First-principles data

Cl atom loss from gaseous TaHCl4 to form TaHCl3 by CCSD(T)//ωB97X-D3(BJ) (remark: not checked against measurements) -> BDE(0 K) 3.95 eV
interstitial O near the interface of amorphous Al2O3 on amorphous InGaZnO4, 2.3 Å into the amorphous InGaZnO4 from interface 1, bonded to 2 O at charge +2, bonded to 2 Ga + 1 Zn at charge -2 by TASK (remark: one site in one model; includes a wider rearrangement of the stack; the defect moves or rebonds away from this site; the same calculation in HSE06 missed its lab check) -> U_eff (q = +1) -0.07 eV
ionizing collision of an electron with a free BeO molecule yielding Be + O⁺ + 2e by r2SCAN-D4//ωB97X-D3(BJ) (remark: not checked against measurements) -> thermodynamic threshold energy at 0 K 18.41 eV
anatase-type TiO2 with Ti-site co-doping by 1 In and 1 V per 8 formula units, lowest arrangement found, stress-free, space group Cmm2, the ideal anatase cell's axes a ≤ b, single domain at 0 K and fixed strain by r2SCAN+rVV10 with PBEsol's Born charges and ε∞ (remark: this method missed its lab check; the cell is polar, so this may be a frozen ferroelectric's response) -> large-signal εr (E ∥ a, ±1 MV/cm) 80.7, polarization change ΔP along a under an applied field of 1 MV/cm 7.06 μC/cm², dielectric energy density under a field of 1 MV/cm applied along a 3.03 J/cm³
isolated neutral Mn–Pt atom pair, for the lowest-energy unrestricted determinant found by scalar-relativistic r2SCAN -> Nα − Nβ at R = 0.7 Å 3, Nα − Nβ at R = 0.8 Å 3, Nα − Nβ at R = 0.9 Å 3, Nα − Nβ at R = 1 Å 3, Nα − Nβ at R = 1.1 Å 3, Nα − Nβ at R = 1.2 Å 1
gas-phase dissociative ionization e⁻ + Hhfac → CF3C(OH)CC(O)CF3⁺ (rearranged) + H + 2 e⁻, parent molecule: hexafluoroacetylacetone (enol) by B2GP-PLYP-D3(BJ)//ωB97X-D3(BJ) (remark: this method's mean absolute error is over its lab check's limit) -> thermodynamic threshold energy at 0 K 14.53 eV
gas-phase reaction Ti(N(CH3)2)2Cl2 → TiH(N(CH3)2)Cl2 + CH3NCH2 by r2SCAN+rVV10//PBE0-D3(BJ) (remark: the same calculation in ωB97M-V missed its lab check on main-group barriers; the saddle lies below the separated products) -> activation enthalpy at 298 K (one step) 202.2 kJ/mol
SiMe3(NMe2) adsorbed on amorphous Al2O3 with 7.2 F per nm², not dissociated, surface concentration 0.90E14 cm-2 by r2SCAN+rVV10 (remark: one small patch, and a learned potential made the glass; the surface is metastable, as it has a lower form; a bond of the surface opens) -> adsorbate net charge from Bader analysis 0.07 e, shift in the local vacuum level above the surface upon adsorption -1.41 eV